First-principles data

formula  space group  case  expt.  method  remark  result
ScCoZn  Imma  -  -  AM05  doubtful: it includes the strain energy of another functional's geometry  ΔEf -0.32 eV atom⁻¹
C8H7SbSe2  P21  -  -  rVV10  -  calculated smallest direct gap 0.421 eV
Pt2Ni3Al5  C2/m  (001) plane strained biaxially by +3%, remaining dimensions unchanged  -  MGGAC  -  electronic density of states near the Fermi level (within about 0.2 eV) 0.384 states/eV per atom
Mn2Pt10AsP  I4/mmm  NSP calculation  -  PBEsol  -  V/N 14.9 Å^3/atom
cubic BTO  Pm-3m  -  Young's modulus = 120 GPa (cubic, ceramic, above Tc), C11 = 214 GPa (cubic), C12 = 140 GPa (cubic), C44 = 119 GPa (cubic); BaTiO3 (tetragonal, P4mm): shear modulus = 67 GPa (polycrystal, 293 K)  WC  -  Hill shear modulus 115.7 GPa; Young's modulus (Voigt–Reuss–Hill average) 284.2 GPa; stiffness matrix element C11 309.0 GPa; stiffness matrix element C12 106.9 GPa; stiffness matrix element C44 126.7 GPa
Ti2NiAs  P21/m  -  -  r2SCAN  -  V/N 14.9 Å^3/atom
GdRuGe2  P21/m  -  -  r2SCAN  doubtful: it includes the strain energy of another functional's geometry  ΔEf -0.66 eV atom⁻¹
ScGeBiTe4  -  two-dimensional crystal, under an in-plane biaxial strain of +0.5%  -  HSE06  -  calculated smallest direct gap 1.259 eV; mh* (harmonic average over directions) 0.425 m_0; strain energy Es 0.331 meV atom⁻¹; mean in-plane 2D stress (positive = tensile) 0.569 N/m
BaV2O5  C2/m  -  -  r2SCAN  -  net magnetic moment μ 0.25 μB per atom
V3Mn2ReCo3Pt3  P-1  biaxial ε∥ = +0.75%, (100) plane  -  PBEsol  doubtful  electronic density of states near the Fermi level (within about 0.4 eV) 0.845 states/eV per atom; degree of spin polarisation around EF -2.73 %; largest single-site spin moment (m_max) 2.243 μB; strain energy Es 2.250 meV atom⁻¹; average in-plane normal stress (+ tensile, − compressive) 3.759 GPa
PbAl2SnO6  P4/mmm  cell parameters taken from BaAl2SnO6  -  HSE06  -  calculated band gap 0.00 eV
Y6WS12  R-3  -  -  PET-OMAD-S (machine-learned potential)  -  bulk modulus K 64 GPa
KReBr6  R-3  -  -  LDA  -  electronic density of states near the Fermi level (within about 0.2 eV) 0.599 states/eV per atom; degree of spin polarisation around EF 97.04 %; largest single-site spin moment (m_max) 1.438 μB
CeRuAsO  P4/nmm  -  -  rev-vdW-DF2  -  electronic density of states near the Fermi level (within about 0.2 eV) 1.204 states/eV per atom; degree of spin polarisation around EF 66.88 %; largest single-site spin moment (m_max) 0.591 μB
MgZn3TeSe3  Cm  -  -  PBEsol  -  crystallographic density Dx 4.905 g/cm³; ⟨dNN⟩ 2.486 angstrom; unit cell dimension a 15.22 angstrom; length of lattice vector b 4.123 angstrom; cell length c 7.109 angstrom; angle between the a and c axes of the conventional cell 117.4 degrees
Al5PAs3Sb  Imm2  cell parameters taken from Ga5PAs3Sb  -  rev-vdW-DF2  doubtful  me* 0.36 m_0